Computed values

compound & case & functional & remark & estimated final outward KE of escaped MoCl3S following a recoil of 1.534 eV [eV] & estimated final outward KE of escaped MoCl3S following a recoil of 1.586 eV [eV] & estimated final outward KE of escaped MoCl3S following a recoil of 1.694 eV [eV] & estimated final outward KE of escaped MoCl3S following a recoil of 1.934 eV [eV] & estimated final outward KE of escaped MoCl3S following a recoil of 3.223 eV [eV] & estimated final outward KE of escaped MoCl3S following a recoil of 5.371 eV [eV] \\
\hline
MoS2 monolayer with 2.9 added Cl atoms/nm² & recoil ejection of MoCl3 from the surface, MoCl3 recoiling as a unit along the outward normal, bound to the surface by 2 Mo–S bonds, its Mo initially 2.06 Å below the uppermost atom, 1.40 nm² supercell at 0 K & r2SCAN molecular dynamics & not checked against measurements & 0.04 & 0.11 & 0.24 & 0.35 & 1.46 & 2.98 \\